Simulation summary

tetragonal Ga2SiTe (I-42d, no. 122) by optB86b-vdW → formation energy -0.1 eV/atom
orthorhombic AlHf2Ge3 (1 1 3) (Amm2, no. 38), slab: large by DFT-r2SCAN → adsorption energy of F by r2SCAN -2.175 eV
orthorhombic scandium digermanide (1 5 0) (Cmcm, no. 63) by r2SCAN+rVV10 → surface energy 1.3 J/m2
CoPt3Si8 (Pm-3m) by DFT-r2SCAN → volume 15 Å³/atom
CaLu2O4 (Pnma), interstitial Cl by DFT-r2SCAN (remark: with one O atom pushed out of its site, with the framework broken) → binding energy of one added Cl atom -2.41 eV
Sm3TaO7 (C2221) by DFT-r2SCAN (remark: 4f moments left out) → magnetic moment 0.0 μB/atom
monoclinic OsNa2O5 (P2_1/c, no. 14) by DFT-r2SCAN → density 5.16 g/cm³, energy above competing phases -31 meV/atom, cohesive energy 4.47 eV/atom
NaCl-type yttrium monosulfide, nonmagnetic calculation by r2SCAN+rVV10 → density 4.81 g/cm³, cohesive energy 6.02 eV/atom, states at Fermi level 0.442 per eV per atom [measured: YS (Fm-3m): density = 4.83 g/cm³]
Mg8Cd15ZnS24 (P1) by r2SCANh → calculated band gap with spin-orbit coupling 3.03 eV, density 3.90 g/cm³, energy above competing phases 10 meV/atom
monoclinic Pd2MnZn2O8 (C2/m, no. 12) by r2SCAN+U → shear modulus 32 GPa, Young's modulus 89 GPa
rhombohedral Ni5CoY2 (R3m, no. 160) by DFT-r2SCAN (remark: the magnetic order is undecided) → magnetic moment 0.3 μB/atom
hexagonal Ga3Y (10-12) (P6_3/mmc, no. 194) by r2SCAN+rVV10 → work function 3.8 eV
tetragonal SnRhCuS4 (P4_122, no. 91) by DFT-HSE06 → formation energy -0.6 eV/atom
tetragonal SrTe3O8 (P4_2/m, no. 84) by DD-r2SCANH with spin-orbit coupling → calculated band gap 4.5 eV
CuIn2PS2 (I-4m2) by DFT-HSE06 → calculated least direct gap 0.99 eV, calculated band gap with spin-orbit coupling 0.98 eV
U3Co2Si7 (Cmmm) by DFT-r2SCAN → mean energy of a set of vacancies 1.07 eV
rhombohedral Al4Hf2C5 (0001) (R-3m, no. 166) by DFT-r2SCAN → surface energy 1.2 J/m2
tetragonal Er2TeO6 (0 0 1) (P4_2/mnm, no. 136) by DFT-r2SCAN → surface energy 1.5 J/m2
Nd2NiRu (P21/m) by DFT-r2SCAN (remark: 4f moments left out) → magnetic moment 0.0 μB/atom
triclinic Zr3Er4O12 (P-1, no. 2), start: r²SCAN by GW (G₀W₀@r2SCAN) (remark: 4f levels left out) → calculated band gap 6.4 eV
monoclinic AsN9 (P2_1/c, no. 14) by DFT-HSE06 → calculated band gap 4.3 eV
ZrTaOs (Imma), (121) surface by DFT-r2SCAN → surface energy 2.7 J/m2
monoclinic WIn31Te16S32 (Cm, no. 8) by r2SCAN+rVV10 → formation energy -0.6 eV/atom
orthorhombic Zr2HfN (Cmc2_1, no. 36) by DFT (LDA) → formation energy -1.1 eV/atom
Ba2Ge2Se5 (Pnma) by DFT-HSE06 → calculated least direct gap 2.08 eV, calculated band gap with spin-orbit coupling 1.99 eV
tetragonal Fe2ZrSi2 (I4/mmm, no. 139), element: Fe by r2SCAN, contact part → contact hyperfine field at Fe 12.3 T
rhombohedral Au31CuS16 (01-12) (R-3m, no. 166) by DFT-r2SCAN → surface energy 0.5 J/m2
monoclinic manganese metasilicate (C2/c, no. 15) by DFT-r2SCAN → bulk modulus 94 GPa [measured: bulk modulus = 88 GPa (clinopyroxene HP-C2/c, high-pressure phase)]
cubic Ag32ZrSc31 (Im-3m, no. 229) by DFT-PBEsol → bulk modulus 93 GPa
PbZr2C MAX phase (0001), sites: 1 by RPA, on RPBE's structures → adsorption energy of H in the RPA -1.39 eV
δ-Pd2Al3 (P-3m1), (01-11) surface by DFT-r2SCAN → work function 4.4 eV
Co(ClO4)2 (R-3) by r2SCAN+rVV10 (remark: the magnetic order is undecided) → magnetic moment 0.3 μB/atom